With r2SCAN+rVV10, we obtain for orthorhombic CuBaBr3 [No. 62] a density of 5.09 g/cm³, an energy relative to competing phases of 74 meV atom⁻¹ and a cohesive energy of 3.76 eV per atom.
Calculations on cubic PtOsSc2 [No. 225] with r2SCAN meta-GGA yield a density of 11.70 g/cm³, an energy relative to competing phases of 44 meV atom⁻¹, a cohesive energy of 6.38 eV per atom and a N(E_F) of 0.21 per eV per atom.
With r2SCAN meta-GGA, we obtain for Pr2Ti3O8I2 [Pbcn] a density of 5.21 g/cm³ and an energy relative to competing phases of 85 meV atom⁻¹.
Calculations on half-Heusler NiScSb with r2SCAN meta-GGA yield a density of 6.67 g/cm³, an energy relative to competing phases of -239 meV atom⁻¹ and a cohesive energy of 4.73 eV per atom.
Calculations on La3Si2O [C2/c] with r2SCAN+rVV10 yield a density of 5.44 g/cm³, an energy relative to competing phases of 90 meV atom⁻¹, a cohesive energy of 5.72 eV per atom and a N(E_F) of 0.52 per eV per atom.
With r2SCAN+rVV10, we obtain for triclinic Mo2RuSe4 [No. 2] a density of 6.81 g/cm³, an energy relative to competing phases of -14 meV atom⁻¹ and a cohesive energy of 4.87 eV per atom.
With r2SCAN+rVV10, we obtain for rhombohedral Ga2Ca3S6 [No. 166] a density of 3.02 g/cm³, an energy relative to competing phases of 83 meV atom⁻¹ and a cohesive energy of 4.50 eV per atom.
With r2SCAN meta-GGA, we obtain for Ca2HgN [P63/mmc] a density of 5.53 g/cm³, an energy relative to competing phases of 24 meV atom⁻¹, a cohesive energy of 3.15 eV per atom and a N(E_F) of 0.38 per eV per atom.
Calculations on monoclinic Na2AsSe2S [No. 12] with vdW-DF3-opt2 yield a density of 3.33 g/cm³ and an energy relative to competing phases of 56 meV atom⁻¹.
With r2SCAN+rVV10, we obtain for monoclinic Ag2GeS3 [No. 9] a density of 5.07 g/cm³, an energy relative to competing phases of -6 meV atom⁻¹ and a cohesive energy of 3.56 eV per atom. Experiment gives Ag2GeS3 (orthorhombic, Cmc21) a density of 4.828 g/cm³ (calculated from lattice parameters, X-ray).
With r2SCAN meta-GGA, we obtain for tetragonal CoScAsO [No. 129] a density of 5.91 g/cm³, an energy relative to competing phases of 125 meV atom⁻¹, a cohesive energy of 5.43 eV per atom and a N(E_F) of 0.30 per eV per atom.
Calculations on orthorhombic Pt10Zr7 [No. 64] with r2SCAN meta-GGA yield a density of 13.97 g/cm³, an energy relative to competing phases of -12 meV atom⁻¹, a cohesive energy of 6.87 eV per atom and a N(E_F) of 0.56 per eV per atom.
With r2SCAN meta-GGA, we obtain for orthorhombic Hg3BO7P [No. 33] a density of 7.70 g/cm³, an energy relative to competing phases of 34 meV atom⁻¹ and a cohesive energy of 4.02 eV per atom.
Calculations on tetragonal GaCd2CuTe4 [No. 121] with r2SCAN meta-GGA yield a density of 5.79 g/cm³, an energy relative to competing phases of 25 meV atom⁻¹ and a cohesive energy of 2.68 eV per atom.
Calculations on orthorhombic NiMo12Si3 [No. 47] with r2SCAN meta-GGA yield a density of 9.26 g/cm³, an energy relative to competing phases of 18 meV atom⁻¹, a cohesive energy of 5.63 eV per atom and a N(E_F) of 0.45 per eV per atom.
Calculations on monoclinic ZrSi29N40 [No. 6] with r2SCAN meta-GGA yield a density of 3.29 g/cm³, an energy relative to competing phases of 26 meV atom⁻¹ and a cohesive energy of 6.03 eV per atom.
Calculations on monoclinic Ag2GeTeS2 [No. 9] with r2SCAN+rVV10 yield a density of 5.55 g/cm³ and a cohesive energy of 3.39 eV per atom.
Calculations on orthorhombic TiGdNaO4 [No. 57] with r2SCAN+U yield a density of 5.47 g/cm³ and an energy relative to competing phases of 15 meV atom⁻¹.
Calculations on orthorhombic ordered Hf0.5Zr0.5Ge2 [No. 38] with r2SCAN meta-GGA yield a density of 8.60 g/cm³, an energy relative to competing phases of -1 meV atom⁻¹, a cohesive energy of 5.15 eV per atom and a N(E_F) of 0.27 per eV per atom.
With r2SCAN meta-GGA, we obtain for rhombohedral ScRbO2 [No. 166] a density of 4.60 g/cm³, an energy relative to competing phases of -24 meV atom⁻¹ and a cohesive energy of 5.55 eV per atom.
Calculations on orthorhombic Ag2GeTe2Se [No. 44] with r2SCAN+rVV10 yield a density of 5.99 g/cm³, an energy relative to competing phases of 58 meV atom⁻¹, a cohesive energy of 3.09 eV per atom and a N(E_F) of 0.20 per eV per atom.
With r2SCAN meta-GGA, we obtain for rhombohedral Nb7AuLi24O32 [No. 160] a density of 4.27 g/cm³, an energy relative to competing phases of 12 meV atom⁻¹ and a cohesive energy of 5.22 eV per atom.
With r2SCAN meta-GGA, we obtain for hexagonal Zr2Sc3Sb3 [No. 193] a density of 6.20 g/cm³, an energy relative to competing phases of -4 meV atom⁻¹, a cohesive energy of 4.81 eV per atom and a N(E_F) of 0.52 per eV per atom.
Calculations on tetragonal ZnPr2BaS5 [No. 140] with r2SCAN meta-GGA yield a density of 4.97 g/cm³ and an energy relative to competing phases of 5 meV atom⁻¹.
Calculations on orthorhombic SnHf2Sc [No. 63] with r2SCAN+rVV10 yield a density of 9.37 g/cm³, an energy relative to competing phases of -17 meV atom⁻¹, a cohesive energy of 5.72 eV per atom and a N(E_F) of 0.52 per eV per atom.
With r2SCAN meta-GGA, we obtain for trigonal Zn2CaAs2 [No. 164] a density of 5.12 g/cm³, an energy relative to competing phases of -95 meV atom⁻¹ and a cohesive energy of 2.96 eV per atom. Measurements on it find a density of 5.06 g/cm³ (CaAl2Si2 type, X-ray density, X-ray diffraction).
Calculations on monoclinic USbSe4 [No. 11] with r2SCAN+rVV10 yield a density of 7.12 g/cm³, an energy relative to competing phases of 98 meV atom⁻¹, a cohesive energy of 4.07 eV per atom and a N(E_F) of 0.44 per eV per atom.
With r2SCAN meta-GGA, we obtain for Cu72InSi23 [P-6m2] (no spin) a density of 7.87 g/cm³, a cohesive energy of 4.11 eV per atom and a N(E_F) of 0.256 per eV per atom.
Calculations on monoclinic La8P4Se3 [No. 12] with r2SCAN+rVV10 yield a density of 5.55 g/cm³, an energy relative to competing phases of 45 meV atom⁻¹, a cohesive energy of 5.65 eV per atom and a N(E_F) of 0.53 per eV per atom.
Calculations on tetragonal ordered Mg0.4Hg0.2Zn0.4Se [No. 119] with r2SCAN+rVV10 yield a density of 5.13 g/cm³, an energy relative to competing phases of 29 meV atom⁻¹ and a cohesive energy of 3.07 eV per atom.
With r2SCAN+rVV10, we obtain for tetragonal Zn2SiSe4 [No. 121] a density of 4.79 g/cm³, an energy relative to competing phases of 5 meV atom⁻¹ and a cohesive energy of 3.40 eV per atom.
Calculations on WSn [P213] with r2SCAN meta-GGA yield a density of 13.61 g/cm³, an energy relative to competing phases of 624 meV atom⁻¹, a cohesive energy of 4.99 eV per atom and a N(E_F) of 0.75 per eV per atom.